compound  symmetry  system  method  remark  highest Γ-point phonon frequency [1/cm]
PS2  C2/m  -  r2SCAN+D3(BJ)  without LO-TO splitting  519
CdCN2  I-4m2  -  LDA  without LO-TO splitting  2100
double perovskite strontium aluminum tantalate  -  (110)-plane biaxial strain: +3%, cell clamped out of plane  GGA-PBEsol  without LO-TO splitting  792
Al3Ga2InSb6  P3m1  (11-20)-plane biaxial strain: +2%, cell clamped out of plane  PET-MAD-S 1.6+D3(BJ) (machine-learned potential)  without LO-TO splitting  312
CdPb3Sn2Te6  C2/m  -  GGA-PBEsol  without LO-TO splitting  113
MgNb2Ni3  P4/mmm  (001)-plane biaxial strain: +1.6%, cell clamped out of plane  r²SCAN  without LO-TO splitting  272
ordered SnPbSTe0.5Se0.5  Pm  -  r2SCAN+rVV10  without LO-TO splitting  267
AuRu2Y3  P4/mmm  +1.5% strain applied along the [100] axis  r²SCAN  without LO-TO splitting  215
TiNi2  Fd-3m  -1.6% uniaxial strain along [001]  GGA-PBEsol  without LO-TO splitting  425
CuIr  R-3m  -  PET-OMAD-S (machine-learned potential)  without LO-TO splitting  251
AlGa2P2Sb  Cm  -  LDA  without LO-TO splitting  433
Mg2O4Pb  Fd-3m  -  GGA-PBEsol  without LO-TO splitting  629